## 4H-SiC [P63mc], P on Si's site next to vanadium (V, which isn't a vacancy) on Si's site, 4H polytype, charge +1, spin 1/2, on the quasi-cubic site of Si and the quasi-cubic site of Si, about C1 symmetry, nucleus: Si with 4 C at 1.88 to 1.90 Å, 3.13 Å from the atom with the most spin, mean of 2 alike
PBEsol on HSE06 geometries results
remark: the isotropic part lacks core polarization
Fermi-contact hyperfine coupling a for silicon-29: -25.2 MHz
axial component b of the ²⁹Si hyperfine tensor (A∥ = a + 2b): -1.19 MHz

## α-quartz silicon dioxide, germanium–magnesium defect pair (Ge_Si–Mg_Si), charge -1, spin 1/2, about C1 symmetry, nucleus: Si with 4 O at 1.61 to 1.63 Å, 3.76 Å from the atom with the most spin
DD-PBE0 on HSE06 geometries results
remark: HSE06, which gave the structure, may spread the hole too far; the isotropic part lacks core polarization
Fermi-contact hyperfine coupling a for silicon-29: 13.6 MHz
axial component b of the ²⁹Si hyperfine tensor (A∥ = a + 2b): -1.38 MHz

## beta-Si3N4 [P63/m], Al on Si's site next to B on Si's site, charge -1, spin 1/2, about Cs symmetry, nucleus: Si with 4 N at 1.71 to 1.78 Å, 1.78 Å from the atom with the most spin
PBEsol on HSE06 geometries results
remark: the isotropic part lacks core polarization
Fermi-contact hyperfine coupling a for silicon-29: 22.1 MHz
axial component b of the ²⁹Si hyperfine tensor (A∥ = a + 2b): -0.54 MHz

## c-silicon, substitutional bismuth (Bi_Si), charge 0, spin 1/2, about Td symmetry, nucleus: Si with 4 Si at 2.36 Å, 6.67 Å from the atom with the most spin, mean of 4 alike
r2SCAN on HSE06 geometries results
remark: the cell is far too small for this state; the isotropic part lacks core polarization
Fermi-contact hyperfine coupling a for silicon-29: -7.27 MHz
axial component b of the ²⁹Si hyperfine tensor (A∥ = a + 2b): -0.07 MHz

## rutile germanium oxide [P4_2/mnm], silicon–vacancy defect pair (Si_Ge–V_Ge), charge -3, spin 1/2, about C1 symmetry, nucleus: Si with 6 O at 1.76 to 1.81 Å, part of the defect, 1.8 Å from the atom with the most spin
DD-PBE0 on HSE06 geometries results
remark: the isotropic part lacks core polarization
Fermi-contact hyperfine coupling a for silicon-29: 24.6 MHz
axial component b of the ²⁹Si hyperfine tensor (A∥ = a + 2b): -0.80 MHz

## zinc-blende Si0.5Ge0.5, boron–fluorine defect pair (B_Si–F_i), an ordered alloy, charge -1, spin 1/2, about C3v symmetry, nucleus: Si with 4 Ge at 2.40 to 2.41 Å, 5.97 Å from the atom with the most spin, mean of 6 alike
HSE06 hybrid DFT results
remark: this charge is never the stable one; probably depends on the cell's size; the isotropic part lacks core polarization
Fermi-contact hyperfine coupling a for silicon-29: -11.1 MHz
axial component b of the ²⁹Si hyperfine tensor (A∥ = a + 2b): -0.51 MHz

## wurtzite aluminum nitride [P6_3mc], silicon–yttrium defect pair (Si_Al–Y_Al), charge 0, spin 1/2, about C1 symmetry, nucleus: Si with 4 N at 1.76 to 1.87 Å, part of the defect and with the most spin
PBEsol on HSE06 geometries results
remark: the isotropic part lacks core polarization
Fermi-contact hyperfine coupling a for silicon-29: -101 MHz
axial component b of the ²⁹Si hyperfine tensor (A∥ = a + 2b): -15.6 MHz

## o-hafnium dioxide [Pca2_1], magnesium–silicon defect pair (Mg_Hf–Si_Hf), charge -1, spin 1/2, about C1 symmetry, nucleus: Si with 6 O at 1.75 to 1.89 Å, part of the defect, 1.75 Å from the atom with the most spin
PBEsol on HSE06 geometries results
remark: this charge is never the stable one; the electron may be partly the host's own; the isotropic part lacks core polarization
Fermi-contact hyperfine coupling a for silicon-29: 28.4 MHz
axial component b of the ²⁹Si hyperfine tensor (A∥ = a + 2b): -0.71 MHz

## tetragonal hafnium orthosilicate (HfSiO4) [I4_1/amd], scandium substitutional on hafnium (Sc_Hf), charge +1, spin 1, about C1 symmetry, nucleus: Si with 4 O at 1.60 to 1.67 Å, 3.28 Å from the atom with the most spin
r2SCAN on HSE06 geometries results
remark: a lower, rearranged state exists; the isotropic part lacks core polarization
Fermi-contact hyperfine coupling a for silicon-29: 13.3 MHz
axial component b of the ²⁹Si hyperfine tensor (A∥ = a + 2b): -0.25 MHz

## α-aluminium oxide, silicon–silicon defect pair (Si_Al–Si_Al), charge -1, spin 1/2, about C3 symmetry, nucleus: Si with 3 O at 1.79 Å and 1 Si at 2.15 Å, part of the defect and with the most spin
r2SCAN on HSE06 geometries results
remark: this charge is never the stable one; the isotropic part lacks core polarization
Fermi-contact hyperfine coupling a for silicon-29: -1320 MHz
axial component b of the ²⁹Si hyperfine tensor (A∥ = a + 2b): -58.2 MHz

## h-boron nitride, boron–silicon defect pair (B_N–Si_B), at the measured lattice, charge 0, spin 1/2, about Cs symmetry, nucleus: Si with 2 N at 1.66 Å and 1 B at 1.76 Å, part of the defect, 1.76 Å from the atom with the most spin
PBEsol on HSE06 geometries results
remark: the isotropic part lacks core polarization
Fermi-contact hyperfine coupling a for silicon-29: -17.6 MHz
axial component b of the ²⁹Si hyperfine tensor (A∥ = a + 2b): -18.0 MHz

## tetragonal zirconium orthosilicate (ZrSiO4) [I4_1/amd], aluminum substitutional on silicon (Al_Si), charge 0, spin 1/2, about Cs symmetry, nucleus: Si with 4 O at 1.62 to 1.63 Å, 3.55 Å from the atom with the most spin, mean of 2 alike
HSE06 hybrid DFT results
remark: a lower, rearranged state exists; the isotropic part lacks core polarization
Fermi-contact hyperfine coupling a for silicon-29: 1.08 MHz
axial component b of the ²⁹Si hyperfine tensor (A∥ = a + 2b): -0.32 MHz